First-principles data

We ran detailed balance with unit sticking on RPBE//rev-vdW-DF2 on adsorbed SiH3Cl on Mo(111) (remark: the same calculation in rev-vdW-DF2 missed its lab check on binding energies; some starts fell apart, so it may be short-lived) and found that its log10 of the desorption rate constant in s⁻¹ at 200 °C is 3.8, its log10 of the desorption rate constant in s⁻¹ at 300 °C is 5.9 and its log10 of the desorption rate constant in s⁻¹ at 400 °C is 7.4. We ran DD-r2SCAN on Zn on Si's site in β-Si3N4 in P63/m (net spin 1 μB at charge -1 and 0 μB at charge -2) (remark: such barriers missed their lab check, and real ones can be far lower) and found that its Marcus barrier for hole capture in charge state -2 is 0.38 eV. When AlH(CH3)* → Al(CH3)* + H* on the Al-terminated Al3Ti(110) surface is calculated with r2SCAN+rVV10//rev-vdW-DF2 (remark: the same calculation in rev-vdW-DF2 missed its lab check), the intrinsic activation energy of the surface step, from the adsorbed reactant is 0.33 eV. When the gas-phase dissociative electron attachment e⁻ + AlCpCl2 → AlCpCl⁻ (rearranged) + Cl is calculated with r2SCAN-D4//ωB97X-D3(BJ) (remark: not checked against measurements), the thermochemical threshold Eth(0 K) is 3.20 eV. When an H atom (of a hydroxyl; nearest O at 0.984 and 1.83 Å; its O has In at 2.14 Å (which has 5 O), In at 2.16 Å (5 O), Zn at 2.26 Å (5 O)) at interstitial H (charge +1; as a hydroxyl; nearest metals In at 2.6 Å, Zn at 2.6 Å, Ga at 2.7 Å, In at 2.8 Å and Zn at 2.8 Å) in underdense amorphous InGaZnO4 of density 5.24 g/cm³ is calculated with r2SCAN (remark: such values missed their lab check, which had only other elements; a learned potential made the glass), the C_Q (e²qQ/h) of ²H is 0.239 MHz and the electric-field-gradient (EFG) asymmetry η is 0.03. When tricarbonyl(trimethylenemethane)ruthenium adsorbed on a full inhibitor layer of 2,2,6,6-tetramethyl-3,5-heptanedione (enol) (bound by Hthd + OH* → C11H19O2* + H2O; 1.4 per nm²), less one molecule per cell, on amorphous SiO2 with 4.1 OH per nm² (1.45 nm² cell) is calculated with ωB97M-V//r2SCAN+rVV10 (remark: not checked against measurements; one patch of a glass that a learned potential made; the slab has a lower form), the molecular E_ads, negative for exothermic adsorption is -0.88 eV. We ran r2SCAN+rVV10 on one CO molecule in P-doped amorphous SiO2 (PSG) with eight Si atoms for every P atom (simulation cell Si32P4O74) (remark: not checked against measurements; the glass is a bond-switching model; in some cells what the saddle joins is unconfirmed, or the top is approximate, as no saddle converged) and found that its 5-cell median of the bottleneck energy on the easiest permeation path through the glass, relative to the permeant in vacuum is 0.71 eV, its ZPE-corrected permeation barrier (highest point on the lowest-barrier path through the glass, relative to the free gas, median of 5 cells) is 0.76 eV, its activation energy for diffusion, from the most stable site to the top of the easiest path through the glass (median of 5 cells) is 1.04 eV and its migration energy Em including zero-point energy (highest point of the easiest path across the glass, relative to the most stable site, 5-cell median) is 1.07 eV. We ran PBEsol on r2SCAN+rVV10 geometries on a freestanding (100)-oriented antipolar Pbca HfO2 thin film with a thickness of 6 cation layers (1 adsorbed H2O per face per 26 Å² surface unit cell, indices based on a 10.0 × 5.2 × 5.0 Å unit cell) (remark: the same calculation in r2SCAN+rVV10 missed its lab check) and found that its surface formation energy (mean of both faces, relative to the crystal and free H2O at 0 K) is 0.78 J/m2 and its adsorption energy per H2O relative to the bare film (negative if favorable) is -1.914 eV. We ran RPBE-D3//r2SCAN+rVV10 on AlMe3 adsorbed on GaN(0001), with three Cl for every four top Ga atoms (associative (non-dissociative) adsorption at 0.95 nm⁻²) (remark: not checked against measurements; the slab has an unscreened polarization field; at best metastable, as a reacted form is lower in r2SCAN+rVV10; a bond of the surface opens) and found that its E_ads (vs. ½ Al2Me6) is -0.31 eV. When a polar o-phase (Pca21) ZrO2 (101) film with 12 layers of metal ions and vacuum on both sides (polar axis: c, cell area: 37 Å², adsorbed H2O: 3 per face, H⁺ moved from positive to negative face: 1) is calculated with r2SCAN+rVV10 (remark: not checked against measurements; sensitive to the arrangement of H), the vacuum level difference between the polar faces (positive minus negative) is 0.13 eV. When the gas-phase DEA reaction SOF3 + e⁻ → SOF2⁻ + F is calculated with PBE0-D3(BJ)//ωB97X-D3(BJ) (remark: not checked against measurements), the thermochemical threshold Eth(0 K) is -0.11 eV. We ran a mean-field microkinetic model on RPBE//rev-vdW-DF2 (worse than guessing on published processes) on the Rh(CH2CHCH2)3/SiH4 thermal ALD process for RhSi on Si-terminated RhSi(011) (MnP type, b < a < c setting) (doses: 10 Pa for 2 s then 100 Pa for 10 s, with 5 s purges) (remark: this model missed its lab check; growth from the precursor alone may be false; the precursor already loosens a ligand as it lands; the model has no sink for the precursor's carbon, so any that stays limits growth; self-limited growth) and found that its net Rh gain per ALD cycle at a substrate temperature of 200 °C is 0.39 atoms/nm², its net Si gain per ALD cycle at a substrate temperature of 200 °C is 0.52 atoms/nm², its net Rh gain per ALD cycle at a substrate temperature of 300 °C is 0.39 atoms/nm² and its net Si gain per ALD cycle at a substrate temperature of 300 °C is 0.52 atoms/nm².